HfTe2 (P63mc) / r2SCAN+rVV10 / wavelength (dip in reflectance) 440 nm / reflectance (dip in reflectance) 22 %
LiSr2US5 (Cmc21) / r2SCAN shifted to the HSE06 gap / calculated onset above band gap 0.30 eV / onset of direct absorption at 10 per μm 3.00 eV / direct absorption at 589 nm 0.00 per μm / efficiency of an ideal solar cell 0.5 μm thick by direct absorption 13.2 %
Fr2PdH4 (P42/mnm) / r2SCAN+rVV10 / distance to the next valence band 0.00 eV
Cs3Ga4Al5 (I-4m2) / r²SCAN / electrons per atom (filled shells, Al 3p) 2.2 / band centre from the valence band top (filled shells, Al 3p) -2.80 eV
NbPOCl8 (Pnma) / r2SCAN+rVV10 / calculated band gap 2.74 eV
NiPt9Zn2 (P4/mmm) / r²SCAN / largest spin moment within a sphere 0.99 μB
ordered Ba0.8Sr0.2SnO3 (R-3m) / r²SCAN / field gradient Vzz (Sr) -1.12 ×10²¹ V/m² / field gradient's asymmetry (Sr) 0.00 / quadrupole coupling size (Sr) 8.25 MHz / highest NQR line (Sr) 1.38 MHz
Sc4Ni3Ir (Pmmm) / r²SCAN / unscreened plasma energy of free electrons 5.50 eV / least unscreened plasma energy over polarisations 5.07 eV / lowest plasmon 13.19 eV / plasmonic quality −ε1/ε2 at 633 nm 0.29 / sunlight absorbed by an opaque piece 41 % / daylight through a 10 nm film 48 %
Na4Tl3AgO8 (C2/m) / r²SCAN / electron mass (along b) 1.1 m_e / electron mass (at 2° from c) 1.9 m_e / electron mass (at 2° from the normal to the bc plane) 13 m_e
WRh9Ga2 (P4/mmm) / r²SCAN / width of hyperbolic range 0.00 eV / mean interband ε2 from 800 to 2500 nm 57
Ti3MnRh2Ga3 (P-62m) / r²SCAN / mean Bader basin volume (Ti) 10.2 Å³ / mean Bader basin volume (Mn) 15.8 Å³ / mean Bader basin volume (Rh) 18.9 Å³ / mean Bader basin volume (Ga) 15.1 Å³
RbTlF4 (Pbcm) / r²SCAN / mean Bader basin volume (Rb) 26.1 Å³ / mean Bader basin volume (Tl) 15.5 Å³ / mean Bader basin volume (F) 16.7 Å³
PdPtCu2 (P4/mmm) / r²SCAN / plasma frequency 5.84 eV / rms Fermi velocity 4.57 ×10⁵ m/s / resistivity times mean free path 8.79 ×10⁻¹⁶ Ω m² / lowest plasma frequency 5.49 eV / highest plasma frequency 6.00 eV / resistivity times mean free path along best axis 8.10 ×10⁻¹⁶ Ω m²
Pd2RhO6 (P42/mnm) / HSE06 / sizes of the largest moments within atomic spheres (Rh) 0.51 μB / sizes of the largest moments within atomic spheres (O) 0.12 μB
Ra3SrSe4 (Cmmm) / r2SCAN+rVV10 shifted to the HSE06 gap / onset of direct absorption at 1 per μm 3.05 eV / calculated onset above band gap 0.09 eV / onset of direct absorption at 10 per μm 3.54 eV / direct absorption at 589 nm 0.00 per μm / efficiency of an ideal solar cell 0.5 μm thick by direct absorption 4.0 %
Sr2Cu3AgAs4 (P-4m2) / r²SCAN / bulk modulus 79 GPa